{"formula": "MgGaAlSe2S2", "sg": "No. 5", "xc": "DFT (PBEsol)", "compression modulus [GPa]": 39}
{"formula": "HgZn2S3", "sg": "No. 156", "xc": "Stillinger-Weber (force field)", "compression modulus [GPa]": 86}
{"formula": "Ca2ScAg3", "sg": "No. 123", "xc": "hybrid DFT (HSE06)", "compression modulus [GPa]": 46}
{"formula": "Ga3Al3P2As4", "sg": "Pmm2", "xc": "DFT (PBEsol)", "compression modulus [GPa]": 76}
{"formula": "Sr2UCoO6", "sg": "No. 225", "xc": "MACE-MPA-0 (machine-learned potential)", "compression modulus [GPa]": 107}
{"formula": "Mn7As3P", "sg": "No. 38", "xc": "PET-OMat-S (machine-learned potential)", "compression modulus [GPa]": 111}
{"formula": "MgZn2HgSTe3", "sg": "No. 38", "xc": "PET-MAD-S 1.6 (machine-learned potential)", "compression modulus [GPa]": 44}
{"formula": "Ca2AuP", "sg": "No. 8", "xc": "PET-OMat-S (machine-learned potential)", "compression modulus [GPa]": 37}
{"formula": "BaPtNiAl5", "sg": "No. 44", "xc": "DFT (PBEsol)", "compression modulus [GPa]": 79}
{"formula": "TaTiW2Mo2", "sg": "No. 139", "xc": "MACE-MPA-0 (machine-learned potential)", "compression modulus [GPa]": 267}
{"formula": "Y2Ni3B6", "sg": "No. 65", "xc": "SevenNet-l3i5 (machine-learned potential)", "compression modulus [GPa]": 173}
{"formula": "NbAu4", "sg": "No. 87", "xc": "PET-OMat-S (machine-learned potential)", "compression modulus [GPa]": 148}